{"formula": "C4H16Cl4CuN2O2", "sg": "C2/c, No. 15", "xc": "r2SCAN+rVV10", "m(Cu) [μ_B]": 0.59}
{"formula": "Li3CeP2", "sg": "P-3m1, No. 164", "xc": "r²SCAN", "m(Ce) [μ_B]": 0.98}
{"formula": "Zr2Fe3Ru", "sg": "P6_3/mmc, No. 194", "xc": "r²SCAN", "m(Zr) [μ_B]": -0.55, "m(Fe) [μ_B]": 2.64, "m(Ru) [μ_B]": 0.53}
{"formula": "Mg30CoMnO32", "sg": "P4/mmm", "xc": "r2SCAN+U", "m(Co) [μ_B]": -2.57, "m(Mn) [μ_B]": 4.17}
{"formula": "FePdSi", "sg": "P4/nmm, No. 129", "xc": "r²SCAN", "m(Fe) [μ_B]": 2.19, "m(Pd) [μ_B]": -0.05, "m(Si) [μ_B]": -0.11}
{"formula": "RbSrCrCl6", "sg": "P-31c, No. 163", "xc": "r2SCAN+U+rVV10", "m(Cr) [μ_B]": 2.75}
{"formula": "CdScPuO6", "sg": "P-31c, No. 163", "xc": "r²SCAN", "m(Pu) [μ_B]": 1.16, "m(O) [μ_B]": -0.06}
{"formula": "Cs2RbVF6", "sg": "R-3m", "xc": "r2SCAN+U", "m(V) [μ_B]": 1.54}
{"formula": "C32H20Cu2Mo4N4O17", "sg": "P-1, No. 2", "xc": "r2SCAN+rVV10", "m(Cu) [μ_B]": 0.66}
{"formula": "Ni12RhGe3", "sg": "P4/mmm, No. 123", "xc": "r²SCAN", "m(Rh) [μ_B]": 0.97}
{"formula": "AlCr2VO6", "sg": "R3", "xc": "r2SCAN+U", "m(V) [μ_B]": 1.51}
{"formula": "Mn2V3Te8", "sg": "C2/m, No. 12", "xc": "r2SCAN+rVV10", "m(Mn) [μ_B]": 4.03}
{"formula": "TlMnMoF6", "sg": "P-31c, No. 163", "xc": "r2SCAN+U", "m(Mn) [μ_B]": 4.29, "m(Mo) [μ_B]": 1.77, "m(F) [μ_B]": 0.05}
{"formula": "Ba8NiAu2Zn", "sg": "P2/m, No. 10", "xc": "r²SCAN", "m(Zn) [μ_B]": 0.12}
{"formula": "C15 SrRh2", "xc": "r²SCAN", "m(Rh) [μ_B]": 0.29}
{"formula": "Li3Pu2Cl8", "sg": "P-1, No. 2", "xc": "r²SCAN", "m(Pu) [μ_B]": 5.08}